First-principles data

Cs$_{2}$Rb$_{3}$F$_{5}$ [C2/m, monoclinic] was studied in r2SCAN meta-GGA, where its electron effective mass equals 0.51 m_e. Within r2SCAN meta-GGA, Cu$_{2}$PdSi [Cmcm, orthorhombic] is found to have a volume of 12.7 Å³/atom.